With HSE06 on r2SCAN geometries, we obtain for an H atom (neighbours Ga at 1.57 Å (which has 3 O); nearest O at 2.75 and 2.81 Å) at an O vacancy holding one H (charge 0; as H on metal; the missing O was bonded to 2 Ga and 2 Zn; nearest metals Ga at 1.7 Å, Zn at 2.5 Å, Ga at 2.9 Å, In at 3.3 Å and Zn at 3.5 Å) in low-density amorphous InGaZnO4 (5.24 g/cm³) (remark: not checked against measurements; a learned potential made the glass; this form is never the stable one in HSE06) a ¹H isotropic hyperfine coupling constant of 12.8 MHz, a ¹H A-tensor principal value (smallest by absolute value) of 10.0 MHz, a principal value of A(¹H) with the second-largest magnitude of 10.2 MHz and a strongest principal hyperfine coupling to the hydrogen-1 nucleus of 18.3 MHz.